DFT (PBEsol) predicts that a (010) slab of cadmium zinc selenide (CdZnSe<sub>2</sub>) in Cm (6.2 Å thick film) has an average nearest-neighbor distance ⟨d<sub>NN</sub>⟩ of 2.451 angstrom, a z<sub>max</sub> − z<sub>min</sub> of the slab's atomic positions of 4.607 angstrom and a separation of the closest pair of atoms of 2.369 angstrom.
DFT (PBE) predicts that a (100) slab of calcium silver phosphide (CaAg<sub>2</sub>P<sub>2</sub>) in I4/mmm (6.3 Å thick film) has an average nearest-neighbor distance ⟨d<sub>NN</sub>⟩ of 2.559 angstrom, a z<sub>max</sub> − z<sub>min</sub> of the slab's atomic positions of 4.436 angstrom and a separation of the closest pair of atoms of 2.142 angstrom.
DFT (PBE) predicts that a (110) slab of intermetallic IrCuAl<sub>2</sub> in Cmme (4.3 Å thick film) has an average nearest-neighbor distance ⟨d<sub>NN</sub>⟩ of 2.513 angstrom, a z<sub>max</sub> − z<sub>min</sub> of the slab's atomic positions of 2.364 angstrom and a separation of the closest pair of atoms of 2.493 angstrom.
DFT (PBE) gives a (11-20) slab of HgCdSSe in R3m (8.6 Å thick film) an average nearest-neighbor distance ⟨d<sub>NN</sub>⟩ of 2.560 angstrom, a z<sub>max</sub> − z<sub>min</sub> of the slab's atomic positions of 7.190 angstrom and a separation of the closest pair of atoms of 2.510 angstrom.
DFT (PBE) gives a (110)-oriented film of cadmium telluride (CdTe) (approx. thickness 12 Å, S instead of the outermost Te) an average nearest-neighbor distance ⟨d<sub>NN</sub>⟩ of 2.684 angstrom, a vertical distance between the top and bottom atoms of 8.865 angstrom and a nearest-neighbour separation between a substitutional atom and the host film of 2.550 angstrom.
DFT (PBEsol) predicts that a (110) slab of intermetallic AlFe in Pm-3m (10.1 Å thick film) has an average nearest-neighbor distance ⟨d<sub>NN</sub>⟩ of 2.455 angstrom, a z<sub>max</sub> − z<sub>min</sub> of the slab's atomic positions of 8.639 angstrom and a separation of the closest pair of atoms of 2.393 angstrom.
DFT (PBEsol) predicts that a (110)-oriented film of cobalt silicide (CoSi<sub>2</sub>) (approx. thickness 9 Å, Mo instead of the outermost Si) has an average nearest-neighbor distance ⟨d<sub>NN</sub>⟩ of 2.301 angstrom, a vertical distance between the top and bottom atoms of 8.064 angstrom and a nearest-neighbour separation between a substitutional atom and the host film of 2.403 angstrom.
DFT (PBEsol) predicts that a (110) slab of intermetallic W<sub>5</sub>Mo<sub>2</sub> in C2/m (4.3 Å thick film) has an average nearest-neighbor distance ⟨d<sub>NN</sub>⟩ of 2.484 angstrom, a z<sub>max</sub> − z<sub>min</sub> of the slab's atomic positions of 3.108 angstrom and a separation of the closest pair of atoms of 2.443 angstrom.
DFT (PBE) gives a (10-11) slab of lithium hafnium nitride (Li<sub>2</sub>HfN<sub>2</sub>) in P-3m1 (5.0 Å thick film) an average nearest-neighbor distance ⟨d<sub>NN</sub>⟩ of 2.045 angstrom, a z<sub>max</sub> − z<sub>min</sub> of the slab's atomic positions of 4.424 angstrom and a separation of the closest pair of atoms of 1.933 angstrom.
r2SCAN meta-GGA predicts that a (110) slab of GeSiO<sub>4</sub> in C222<sub>1</sub> (14.9 Å thick film) has an average nearest-neighbor distance ⟨d<sub>NN</sub>⟩ of 1.638 angstrom, a z<sub>max</sub> − z<sub>min</sub> of the slab's atomic positions of 13.90 angstrom and a separation of the closest pair of atoms of 1.593 angstrom.
r2SCAN meta-GGA gives the (110) surface of IrRhAl2 in P4/mmm (4.2 Å film) an average nearest-neighbor distance ⟨d<sub>NN</sub>⟩ of 2.552 angstrom, a z<sub>max</sub> − z<sub>min</sub> of the slab's atomic positions of 2.109 angstrom and a separation of the closest pair of atoms of 2.549 angstrom.
DFT (PBEsol) gives a 2D slab of Pt<sub>3</sub>HfS<sub>3</sub>Te<sub>5</sub> an average nearest-neighbor distance ⟨d<sub>NN</sub>⟩ of 2.523 angstrom, a vertical distance between the top and bottom atoms of 3.516 angstrom, a unit-cell parameter a of 3.749 angstrom, a lattice parameter b of 12.87 angstrom and an average distance from Te to its 3 nearest neighbors of 2.713 angstrom.